Computed values

Within r2SCAN+rVV10, sub-stoichiometric tetragonal ZrO2 (P42/nmc) with 3.12% uncompensated vacancies on O sites (epitaxially constrained to the polar phase's +2% biaxially strained (001) plane, in its own most stable orientation, Zr32O62 cell) (remark: the atoms moved further after the cell was relaxed, which leaves some stress) is found to have an effective coordination of Zr atoms of 5.7, a mean bond distance of Zr to its bonded neighbours of 2.137 Å, an effective coordination of O atoms of 3.0 and a mean bond distance of O to its bonded neighbours of 2.136 Å.
polar orthorhombic (Pca21) ZrO2 ((111) film, +3% epitaxial strain) was studied in r2SCAN+rVV10, where its effective coordination of Zr atoms equals 6.5, its mean bond distance of Zr to its bonded neighbours equals 2.153 Å, its effective coordination of O atoms equals 3.3 and its mean bond distance of O to its bonded neighbours equals 2.154 Å.